{"compound": "rhombohedral Sn₃BiAgTe₅", "space_group": "No. 160", "method": "r²SCAN+rVV10", "computed band gap [eV]": 0.22}
{"compound": "rhombohedral AuLiF₂", "space_group": "No. 166", "method": "hybrid DFT (HSE06)", "computed band gap [eV]": 2.17}